At the RPBE level, Co diffusion along the fcc Cu Σ3[1-10](111) STGB (remark: the same calculation in r2SCAN missed its lab check) shows a Q along [1-10] (formation + migration) of 1.85 eV, a Q along [11-2] (formation + migration) of 1.85 eV, an activation energy difference relative to bulk diffusion, along the easiest direction of 0.01 eV and a lowest grain-boundary diffusion activation energy relative to bulk, including the segregation energy of 0.01 eV.
At the DFT (PBEsol) level, H diffusion along the coincidence interface between Ir (111) and the O-terminated (0001) face of α-quartz SiO<sub>2</sub> (13:4 supercell match, relative rotation 13.9°, with the strain (-0.4% and -0.4%) applied to SiO<sub>2</sub>) (remark: the same calculation in r2SCAN missed its lab check; an idealized interface) shows a Q along [-101] (formation + migration) of 0.81 eV, a Q along [1-21] (formation + migration) of 0.81 eV, an activation energy difference relative to bulk diffusion, along the easiest direction of 0.38 eV and a lowest grain-boundary diffusion activation energy relative to bulk, including the segregation energy of -1.76 eV.
According to DFT (PBEsol), P diffusion along the Σ7 (321)[-111] symmetric tilt grain boundary in fcc Rh (remark: the same calculation in r2SCAN missed its lab check) has a Q along [-111] (formation + migration) of 1.95 eV, a Q along [1-45] (formation + migration) of 2.14 eV, an activation energy difference relative to bulk diffusion, along the easiest direction of -0.56 eV and a lowest grain-boundary diffusion activation energy relative to bulk, including the segregation energy of -2.21 eV.
According to DFT (r2SCAN), F diffusion along the symmetric tilt grain boundary of hcp Ru with boundary plane (10-12) and tilt axis [1-210] (remark: this method missed its lab check) has a Q along [1-210] (formation + migration) of 1.01 eV, a Q along [10-1-1] (formation + migration) of 3.05 eV, an activation energy difference relative to bulk diffusion, along the easiest direction of -0.92 eV and a lowest grain-boundary diffusion activation energy relative to bulk, including the segregation energy of -2.06 eV.
According to DFT (r2SCAN), F diffusion along the coincidence interface of Ru(0001) with Ti-terminated TiN(111) (matched at 16:13 surface cells, rotated by 13.9°, TiN strained by 0.3% and 0.3%) (remark: this method missed its lab check; an idealized interface) has a Q along [2-1-10] (formation + migration) of 2.04 eV, a Q along [01-10] (formation + migration) of 2.04 eV, an activation energy difference relative to bulk diffusion, along the easiest direction of 0.10 eV and a lowest grain-boundary diffusion activation energy relative to bulk, including the segregation energy of -3.48 eV.
According to RPBE, C diffusion along the coincidence interface of Mo(110) with TiN(001) (12:10 supercell match, relative rotation 26.2°, with the strain (-1.9% and -4.1%) applied to TiN) (remark: the same calculation in r2SCAN missed its lab check; an idealized interface) has a Q along [-111] (formation + migration) of 2.10 eV, a Q along [1-12] (formation + migration) of 2.10 eV, an activation energy difference relative to bulk diffusion, along the easiest direction of 0.86 eV and a lowest grain-boundary diffusion activation energy relative to bulk, including the segregation energy of -1.54 eV.
At the DFT (PBEsol) level, lateral O diffusion within the coincidence-lattice interface of Al(111) on Ti-terminated TiN(111) (13:12 supercell match, relative rotation 16.1°, with the strain (-1.7% and -1.7%) applied to TiN) (remark: the same calculation in r2SCAN missed its lab check; an idealized interface) shows a Q along [-101] (formation + migration) of 0.95 eV, a Q along [1-21] (formation + migration) of 0.95 eV, an activation energy difference relative to bulk diffusion, along the easiest direction of -0.09 eV and a lowest grain-boundary diffusion activation energy relative to bulk, including the segregation energy of -0.52 eV.
At the DFT (PBEsol) level, B diffusion along the Ir Σ5(001) twist GB (fcc) (remark: the same calculation in r2SCAN missed its lab check; may depend on the cell's width) shows a Q along [310] (formation + migration) of 1.72 eV, an activation energy difference relative to bulk diffusion, along the easiest direction of -0.78 eV and a lowest grain-boundary diffusion activation energy relative to bulk, including the segregation energy of -2.27 eV.